crystal	space group	system	method	ΔE$_f$ [eV]
ordered ZnSe$_{0.5}$S$_{0.5}$	R3m	$\mathrm{Va_{Se}}^{0}$, in the selenium-rich limit	r2SCAN	3.5
TiCu4	Pnma	neutral Ti vacancy, Ti-rich	r2SCAN	2.3
Ba2Cu2P2Te2O13	C2/c	neutral Te vacancy, Te-rich	r2SCAN	5.0
TiAg$_3$Zn$_{12}$	P4/mmm	$\mathrm{Va_{Ti}}^{0}$, in the titanium-rich limit	r2SCAN	1.4